Simulation summary

| Formula | Space group | System | Method | Result | experiment |
|---|---|---|---|---|---|
| Gd-Pd-Pt-Hg compound Gd2Pd4PtHg | Pmmm | - | r²SCAN | magnetic moment 0.00 μB/atom | - |
| HgAu2S2 | C2/c | - | r²SCAN+rVV10 | computed band gap Eg 0.82 eV | - |
| Be3ClFH4 | P1 | - | HSE | computed band gap Eg 6.84 eV | - |
| CrGeO4 | I41md | - | r²SCAN | maximum magnetic moment on an individual atom 1.78 μB; μ0M 0.41 T; spin polarization ratio at the Fermi energy (absolute value) 100 %; energy change from FM to the most stable non-FM ordering 30 meV per magnetic atom | - |
| rhenium ditelluride | Pa-3 | - | r²SCAN | formation enthalpy 0.18 eV/atom | - |
| Ti3ZnGa3Al3 | Amm2 | - | r²SCAN | compression modulus 118 GPa | - |
| BiF2ORb | P4/nmm | - | r²SCAN | magnetic moment 0.00 μB/atom | - |
| BO3Sb | P213 | - | r²SCAN | formation enthalpy -1.95 eV/atom | - |
| zinc aluminate spinel | - | - | r²SCAN, Reuss's bound at 300 K | BR (300 K, r2SCAN) 204.7 GPa | bulk modulus = 208.5 GPa (gahnite, adiabatic, Brillouin scattering) |
| ordered FrI0.5Br2.5 | R-3m | - | r²SCAN+rVV10 | computed minimum vertical gap between the valence and conduction bands 2.26 eV | - |
| potassium barium molybdenum oxide K2BaMo2O8 | R-3m | - | r²SCAN+rVV10 | formation enthalpy -2.54 eV/atom | - |
| sodium silver fluoride Na5Ag2F8 | Immm | - | r²SCAN | maximum magnetic moment on an individual atom 0.41 μB; spin polarization ratio at the Fermi energy (absolute value) 65 % | - |
| zirconium tantalum silicide ZrTa2Si | P4/mmm | no spin | GGA-PBE | mean atomic volume 18.4 Å3/atom | - |
| potassium gold bromide KAuBr2 | I4/mcm | - | r²SCAN+rVV10 | magnetic moment 0.00 μB/atom | - |
| NaSbSe2 | P-1 | - | r²SCAN | electronic contribution to the dielectric constant from r2SCAN 9.53 | - |
| Fe2NSi3V3 | P63/mcm | - | GGA-PBEsol | density ρ 6.15 g/cc; DOS at the Fermi level 0.71 per eV per atom | - |